CNb2S2 in R-3m, rhombohedral | rev-vdW-DF2 | ΔH_f -1.05 eV per atom
FeHf2Si2 in Immm, orthorhombic | SevenNet-0 (machine-learned potential) | ΔH_f -0.79 eV per atom
GeO4U in I41/amd, tetragonal | HSE06 (remark: doubtful: it includes the strain energy of another functional's geometry) | ΔH_f -2.76 eV per atom
Ba4Hf3Se10 in I4/mmm, tetragonal | r2SCAN+D3(BJ) | ΔH_f -1.95 eV per atom
CGaV2 MAX phase | PBEsol | ΔH_f -0.60 eV per atom
Cd3Se2SnTe2 in P4mm, tetragonal | PET-OMat-S (machine-learned potential) (remark: doubtful: it relaxed to a cell whose proportions differ from the given one's by over 8%) | ΔH_f -0.37 eV per atom
Ta6FeAl2 in P-62m | revTPSS (remark: doubtful: it includes the strain energy of another functional's geometry) | ΔH_f -0.15 eV per atom
Al4GaPt in P4/mmm, tetragonal | BEEF-vdW | ΔH_f -0.42 eV per atom
Ba2O9SrTi3 in Amm2, orthorhombic | MACE-MPA-0 (machine-learned potential) | ΔH_f -3.25 eV per atom
PuSbTe in P4/nmm, tetragonal | PET-OMat-S (machine-learned potential) | ΔH_f -0.89 eV per atom
Ca3MnBi2O9 in P-3m1 | r2SCAN | ΔH_f -1.96 eV per atom
Fe5Hf4Sc in P4/mmm, tetragonal | WC | ΔH_f -0.33 eV per atom
Zn4SbP3I4 in Cm | PET-OMAD-S+D3(BJ) (machine-learned potential) | ΔH_f -0.44 eV per atom
ordered TiGa0.5Al1.5 in R-3m, rhombohedral | r2SCAN | ΔH_f -0.41 eV per atom
As2Se5Sn2 in P-3m1, trigonal, P-3m1 order with 14% unlike pairs | PET-MAD-S 1.6 (machine-learned potential) (remark: doubtful: it includes the strain energy of another functional's geometry) | ΔH_f -0.20 eV per atom
CuZnHgBTe4 in I-4 | PET-OMAD-S (machine-learned potential) | ΔH_f -0.04 eV per atom
Hf3Mn2Pd in P4/mmm, tetragonal | r2SCAN | ΔH_f -0.29 eV per atom
Co4FeNiPt6 in Pmm2, orthorhombic | HSE06 (remark: doubtful: the cell isn't fully relaxed) | ΔH_f -0.50 eV per atom
Sc6N in P-31m | WC (remark: doubtful: it includes the strain energy of another functional's geometry) | ΔH_f -0.53 eV per atom
Al2PAs in R3m | LDA | ΔH_f -0.53 eV per atom
Pd2Cu3In2 in C2/m | LDA (remark: doubtful: it includes the strain energy of another functional's geometry) | ΔH_f -0.22 eV per atom
CdPbRb2Te4 in I-42m, tetragonal | PBEsol | ΔH_f -0.54 eV per atom
FeRh2Ge in Fm-3m | PBEsol | ΔH_f -0.27 eV per atom
InN8Sc6Y in C2/m, monoclinic | PBEsol | ΔH_f -1.74 eV per atom
C3Ca2HgN6 in C2/m, monoclinic | PET-OMAD-S (machine-learned potential) | ΔH_f -0.49 eV per atom
STe2Zn3 in P3m1, trigonal | PBEsol+D3(BJ) (remark: doubtful: it includes the strain energy of another functional's geometry) | ΔH_f -0.43 eV per atom
FeMnSi4 in P4/mmm, tetragonal | PBEsol | ΔH_f -0.47 eV per atom
2H-SiC in P63mc, started as wurtzite | WC | ΔH_f -0.26 eV per atom; vs measured: SiC (phase not stated): formation enthalpy -65.3 kJ/mol (298 K)
Li4Au3Sb in I4/mmm | PET-MAD-S 1.6 (machine-learned potential) | ΔH_f -0.54 eV per atom
AuFeHfSi2 in I-4m2, tetragonal | LDA | ΔH_f -0.42 eV per atom
Cu7LiO4 in C2/m, monoclinic | vdW-DF-cx (remark: doubtful: it includes the strain energy of another functional's geometry) | ΔH_f -0.56 eV per atom
Ta8Cr in I4/mmm | MACE-MPA-0 (machine-learned potential) | ΔH_f 0.02 eV per atom